We ran ωB97X-D3(BJ) on the gas-phase reaction Hf(CH3)2Cp2 + SiH3NHSiH3 → Hf(N(SiH3)2)(CH3)2Cp + CpH (second reactant: a molecular model of an imide bridge; surface modeled: silicon nitride) and found that its length of the reacting Hf–C bond in the first reactant is 2.50 angstrom, its Mayer bond order (MBO) of the reactive Hf–C bond in the first reactant is 1.67, its q(Hf) (Hirshfeld, reactant 1) is 0.53 e, its reacting H-N bond distance in reactant 2 is 1.01 angstrom and its BO_Mayer(H–N) of the reacting bond in reactant 2 is 0.91.
When sodium palladium silicide (NaPd3Si2) (Imm2, #44) (r2SCAN structure, axes c < a < b) is calculated with r2SCAN + Boltzmann transport with a constant mean free path (remark: this method missed its lab check), the ordinary Hall coefficient R_0 at 295 K in a weak field parallel to a (negative for electron-like carriers) is 1.83 ×10⁻¹⁰ m³/C, the ordinary low-field Hall coefficient R_H for B ∥ b at 295 K (negative for electrons) is -11.1 ×10⁻¹⁰ m³/C, the ordinary Hall coefficient R_0 in the low-field limit (T = 295 K, H ∥ c, negative for electrons) is -7.45 ×10⁻¹⁰ m³/C and the directional mean of the ordinary Hall coefficient for ω_cτ ≪ 1 at 295 K (R_H < 0 for electrons) is -5.58 ×10⁻¹⁰ m³/C.